Computed values

At the r2SCAN+rVV10 level, an orthorhombic (Pca2_1) Hf₀.₅Zr₀.₅O₂(111) ferroelectric capacitor with Ru(0001) electrodes at zero bias (6 cation planes thick, ordered alloy, hcp Ru strained to fit the film, abrupt single-domain model, polarization counted from cubic fluorite, with Mo in place of the metal of the electrode's first plane at its top interface, polarized away from the top interface, planes counted from the interface that the polarization points away from) (remark: not checked against measurements) shows a mean cation Bader charge in cation plane 1 of 2.51 e, a mean cation Bader charge in cation plane 2 of 2.67 e, a mean cation Bader charge in cation plane 3 of 2.67 e, a mean cation Bader charge in cation plane 4 of 2.67 e, a mean cation Bader charge in cation plane 5 of 2.67 e and a mean cation Bader charge in cation plane 6 of 2.50 e.
According to r2SCAN+rVV10, a zero-bias junction of w-ZnO(0001) with C-terminated TiC(111) on both sides (8 cation layers thick, TiC (NaCl structure) strained to the film's in-plane lattice, single-domain state, abrupt interfaces, layer 1 on the negative bound-charge side) (remark: not checked against measurements; the electrode is strained by up to 5.7%; an electrode reconstructed) has a mean cation Bader charge in cation plane 1 of 1.24 e, a mean cation Bader charge in cation plane 2 of 1.24 e, a mean cation Bader charge in cation plane 3 of 1.25 e, a mean cation Bader charge in cation plane 4 of 1.26 e, a mean cation Bader charge in cation plane 5 of 1.26 e and a mean cation Bader charge in cation plane 6 of 1.27 e.
According to r2SCAN+rVV10, a shorted capacitor of polar (Pca21) Hf0.5Zr0.5O2 (001) between Mo(110) electrodes (8 cation planes thick, ordered alloy, bcc Mo strained to fit the film, abrupt single-domain model, polarization counted from cubic fluorite, with Hf in place of all the outermost cations at its top interface, polarized toward the top interface, planes counted from the interface that the polarization points away from) (remark: not checked against measurements) has a mean cation Bader charge in cation plane 1 of 2.45 e, a mean cation Bader charge in cation plane 2 of 2.67 e, a mean cation Bader charge in cation plane 3 of 2.67 e, a mean cation Bader charge in cation plane 4 of 2.67 e, a mean cation Bader charge in cation plane 5 of 2.67 e and a mean cation Bader charge in cation plane 6 of 2.67 e.
According to r2SCAN+rVV10, the V(110)/w-Al₀.₇₅Sc₀.₂₅N(0001)/V(110) capacitor in short circuit (8 cation planes thick, ordered alloy with zigzag chains of the rarer cation, bcc V strained to fit the film, single domain, planes counted from the interface that the polarization points away from) (remark: not checked against measurements; the electrode is strained by up to 5.3%; an interface reacted) has a mean cation Bader charge in cation plane 1 of 1.74 e, a mean cation Bader charge in cation plane 2 of 2.26 e, a mean cation Bader charge in cation plane 3 of 2.26 e, a mean cation Bader charge in cation plane 4 of 2.26 e, a mean cation Bader charge in cation plane 5 of 2.27 e and a mean cation Bader charge in cation plane 6 of 2.26 e.
According to r2SCAN+rVV10, a tetragonal PbZr₀.₅Ti₀.₅O₃(001) thin film (space group P4mm) with gold (001) top and bottom electrodes shorted together (16 cation planes thick, ending in (Zr,Ti)O2 below and PbO above, ordered alloy, fcc Au strained to fit the film, abrupt single-domain model, polarized toward the top interface, planes counted from the interface that the polarization points away from) (remark: not checked against measurements) has a mean cation Bader charge in cation plane 1 of 2.41 e, a mean cation Bader charge in cation plane 2 of 1.41 e, a mean cation Bader charge in cation plane 3 of 2.47 e, a mean cation Bader charge in cation plane 4 of 1.40 e, a mean cation Bader charge in cation plane 5 of 2.47 e and a mean cation Bader charge in cation plane 6 of 1.40 e.